InZn2AgTe4 (space group #121), lead substituting for indium, 1 out of 4 by PBEsol → substitution energy 0.95 eV